At the GGA-PBEsol level, Al,Ti-codoped polar orthorhombic (Pca2_1) Hf₀.₅Zr₀.₅O₂ with Al on 12.5% and Ti on 6.25% of the cation sites and compensating vacancies on 3.12% of the O sites (cell and ions relaxed to zero stress, single Hf₁₃Zr₁₃Al₄Ti₂O₆₂ SQS cell, single-domain state, 1 along the long axis, 3 along P measured from the fluorite phase) (remark: not checked against measurements; a more distorted form of the stress-free polar phase is lower; uncertain, as one strain is very soft) shows a piezoelectric strain coefficient d33 of -6.2 pm/V, a piezoelectric strain coefficient d31 of -7.7 pm/V, a piezoelectric strain coefficient d32 of 1.3 pm/V, a piezoelectric strain coefficient d15 of -13.0 pm/V and a piezoelectric strain coefficient d24 of 5.1 pm/V.
At the GGA-PBEsol level, Zn-Sn co-doped wurtzite GaN with 4.17% Zn and 4.17% Sn on the cation sites (zero external stress, random alloy modelled by one Ga₄₄Zn₂Sn₂N₄₈ SQS, no domain walls) (remark: the same calculation in r2SCAN+rVV10 missed its lab check) shows a piezoelectric strain coefficient d33 of 2.9 pm/V, a piezoelectric strain coefficient d31 of -1.6 pm/V, a piezoelectric strain coefficient d15 of -3.5 pm/V and an effective piezoelectric coefficient d33,f of a clamped film along c of 2.15 pm/V.
According to GGA-PBEsol, Ca-Hf co-doped wurtzite Al₀.₆₇Sc₀.₃₃N with 2.08% Ca and 2.08% Hf on the cation sites (zero external stress, random alloy modelled by one Al₃₀Sc₁₆HfCaN₄₈ SQS, no domain walls) (remark: the same calculation in r2SCAN+rVV10 missed its lab check) has a piezoelectric strain coefficient d33 of 34.3 pm/V, a piezoelectric strain coefficient d31 of -12.2 pm/V, a piezoelectric strain coefficient d15 of -2.6 pm/V and an effective piezoelectric coefficient d33,f of a clamped film along c of 15.91 pm/V.
At the GGA-PBEsol level, o-HfO₂ (Pca2₁, polar) (stress-free, single domain, axis 1 the long one and 3 along the polarization as counted from fluorite) (remark: not checked against measurements) shows a piezoelectric strain coefficient d33 of -2.0 pm/V, a piezoelectric strain coefficient d31 of -2.5 pm/V, a piezoelectric strain coefficient d32 of -1.9 pm/V, a piezoelectric strain coefficient d15 of -2.4 pm/V, a piezoelectric strain coefficient d24 of 7.5 pm/V and an effective piezoelectric coefficient d33,f of a clamped film along c of -3.42 pm/V.
At the r²SCAN+rVV10 level, (C, O)-codoped wurtzite Al₀.₇₅Sc₀.₂₅N (2.08% and 2.08% of anion sites, respectively) (zero external stress, random alloy modelled by one Al₃₆Sc₁₂CN₄₆O SQS, no domain walls) (remark: this method missed its lab check) shows a piezoelectric strain coefficient d33 of 16.0 pm/V, a piezoelectric strain coefficient d31 of -5.8 pm/V, a piezoelectric strain coefficient d15 of -2.4 pm/V and an effective piezoelectric coefficient d33,f of a clamped film along c of 9.89 pm/V.
At the LDA level, wurtzite AlN with Mg on 25% of the cation sites and Zr on 25% of the cation sites, with the dopants filling adjacent basal planes in turn (stress-free, Al24Mg12Zr12N48 cell, single domain) (remark: the same calculation in r2SCAN+rVV10 missed its lab check) shows a piezoelectric strain coefficient d33 of 14.5 pm/V, a piezoelectric strain coefficient d31 of -6.2 pm/V, a piezoelectric strain coefficient d15 of -8.4 pm/V and an effective piezoelectric coefficient d33,f of a clamped film along c of 7.68 pm/V.
At the HSE06 level, wurtzite GaN containing 16.7 at.% lanthanum relative to total cations (zero external stress, random alloy modelled by one Ga₄₀La₈N₄₈ SQS, no domain walls) (remark: the same calculation in r2SCAN+rVV10 missed its lab check) shows a piezoelectric strain coefficient d33 of 4.9 pm/V, a piezoelectric strain coefficient d31 of -2.6 pm/V, a piezoelectric strain coefficient d15 of -6.0 pm/V and an effective piezoelectric coefficient d33,f of a clamped film along c of 3.11 pm/V.
At the HSE06 level, wurtzite GaN containing 16.7 at.% neodymium relative to total cations (zero external stress, random alloy modelled by one Ga₄₀Nd₈N₄₈ SQS, no domain walls) (remark: the same calculation in r2SCAN+rVV10 missed its lab check) shows a piezoelectric strain coefficient d33 of 5.6 pm/V, a piezoelectric strain coefficient d31 of -2.8 pm/V, a piezoelectric strain coefficient d15 of -5.0 pm/V and an effective piezoelectric coefficient d33,f of a clamped film along c of 3.59 pm/V.
At the r²SCAN level, wurtzite Al0.67Sc0.33N with Mg on 18.8% of the cation sites and compensating vacancies on 6.25% of the N sites (stress-free, one quasi-random Al23Sc16Mg9N45 cell, single domain) (remark: the same calculation in r2SCAN+rVV10 missed its lab check) shows a piezoelectric strain coefficient d33 of 52.8 pm/V, a piezoelectric strain coefficient d31 of -16.7 pm/V, a piezoelectric strain coefficient d15 of -2.1 pm/V and an effective piezoelectric coefficient d33,f of a clamped film along c of 23.06 pm/V.
According to HSE06, Mg-Zr co-doped wurtzite AlN with 12.5% Mg and 12.5% Zr on the cation sites (zero external stress, random alloy modelled by one Al₃₆Mg₆Zr₆N₄₈ SQS, no domain walls) (remark: the same calculation in r2SCAN+rVV10 missed its lab check) has a piezoelectric strain coefficient d33 of 15.6 pm/V, a piezoelectric strain coefficient d31 of -5.5 pm/V, a piezoelectric strain coefficient d15 of -2.6 pm/V and an effective piezoelectric coefficient d33,f of a clamped film along c of 10.15 pm/V.
According to LDA, polar orthorhombic (Pca21) ZrO2 with Sc on 6.25% of the cation sites and compensating vacancies on 1.56% of the O sites (stress-free, one quasi-random Zr30Sc2O63 cell, single domain, axis 1 the long one and 3 along the polarization as counted from fluorite) (remark: not checked against measurements) has a piezoelectric strain coefficient d33 of -3.1 pm/V, a piezoelectric strain coefficient d31 of 0.0 pm/V, a piezoelectric strain coefficient d32 of -3.0 pm/V, a piezoelectric strain coefficient d15 of -1.5 pm/V, a piezoelectric strain coefficient d24 of 9.8 pm/V and an effective piezoelectric coefficient d33,f of a clamped film along c of -4.13 pm/V.
According to HSE06, the polar Pca2₁ phase of HfO₂ with 3.12 cat.% Nb and N on 1.56% of anion sites (cell and ions relaxed to zero stress, single Hf₃₁NbO₆₃N SQS cell, single-domain state, 1 along the long axis, 3 along P measured from the fluorite phase) (remark: not checked against measurements) has a piezoelectric strain coefficient d33 of -1.5 pm/V, a piezoelectric strain coefficient d31 of -4.5 pm/V, a piezoelectric strain coefficient d32 of -1.7 pm/V, a piezoelectric strain coefficient d15 of -3.9 pm/V, a piezoelectric strain coefficient d24 of 5.9 pm/V and an effective piezoelectric coefficient d33,f of a clamped film along c of -3.14 pm/V.
At the LDA level, polar orthorhombic HfO₂ (space group Pca2_1) with 3.12% of the cations replaced by Al and 3.12% by V (cell and ions relaxed to zero stress, single Hf₃₀AlVO₆₄ SQS cell, single-domain state, 1 along the long axis, 3 along P measured from the fluorite phase) (remark: not checked against measurements) shows a piezoelectric strain coefficient d33 of -2.4 pm/V, a piezoelectric strain coefficient d31 of -4.8 pm/V, a piezoelectric strain coefficient d32 of -2.0 pm/V, a piezoelectric strain coefficient d15 of -3.6 pm/V, a piezoelectric strain coefficient d24 of 9.3 pm/V and an effective piezoelectric coefficient d33,f of a clamped film along c of -4.37 pm/V.
At the r²SCAN+rVV10 level, Ga-Gd co-doped wurtzite AlN with 12.5% Ga and 12.5% Gd on the cation sites (zero external stress, random alloy modelled by one Al₃₆Ga₆Gd₆N₄₈ SQS, no domain walls) (remark: this method missed its lab check) shows a piezoelectric strain coefficient d33 of 7.2 pm/V, a piezoelectric strain coefficient d31 of -3.2 pm/V, a piezoelectric strain coefficient d15 of -4.4 pm/V and an effective piezoelectric coefficient d33,f of a clamped film along c of 4.83 pm/V.
According to HSE06, Sc-doped wurtzite AlN with Sc on 50% of cation sites, filling adjacent (0001) planes one after another (Al₂₄Sc₂₄N₄₈ periodic cell, no epitaxial constraint, relaxed lattice, free of domain walls) has a piezoelectric strain coefficient d33 of 14.7 pm/V, a piezoelectric strain coefficient d31 of -6.1 pm/V, a piezoelectric strain coefficient d15 of -4.3 pm/V and an effective piezoelectric coefficient d33,f of a clamped film along c of 7.67 pm/V.
At the r²SCAN+rVV10 level, polar orthorhombic ZrO₂ (space group Pca2_1) with 6.25% of the cations replaced by La and 6.25% by Nb (cell and ions relaxed to zero stress, single Zr₂₈La₂Nb₂O₆₄ SQS cell, single-domain state, 1 along the long axis, 3 along P measured from the fluorite phase) (remark: not checked against measurements) shows a piezoelectric strain coefficient d33 of -3.7 pm/V, a piezoelectric strain coefficient d31 of -4.2 pm/V, a piezoelectric strain coefficient d32 of -2.6 pm/V, a piezoelectric strain coefficient d15 of -3.7 pm/V, a piezoelectric strain coefficient d24 of 10.0 pm/V and an effective piezoelectric coefficient d33,f of a clamped film along c of -5.87 pm/V.